Calculated properties

At the PBEsol on r²SCAN+rVV10 geometries level, a free-standing (001) film of 6 cation layers cut from antipolar orthorhombic (Pbca) Hf0.5Zr0.5O2 (indexed on a 10.0 × 5.2 × 5.1 Å cell, Hf and Zr in alternate planes, bare, doped with 1 Si for Hf per 53 Å² cell, dopants in the second cation layer) (remark: not checked against measurements) shows a Si incorporation energy with uptake of α-cristobalite SiO2 and release of monoclinic HfO$_2$ of 0.608 eV per Si and a vacuum-level offset of the doped film minus that of the undoped film (dopant-side face relative to the opposite face) of 0.91 eV.
At the HSE06 level, the zirconium-copper pair (Zr$_\text{Si}$–Cu$_\text{i}$) in alpha-quartz silica (most stable geometry for each charge state) (remark: not checked against measurements) shows a (2+/1+) double donor level above the valence band of 1.46 eV, a pressure derivative of the (+2/+1) level position above the valence-band maximum of 86 meV/GPa and a linear pressure coefficient of E$_{CBM}$ − ε(+2/+1) of 19 meV/GPa.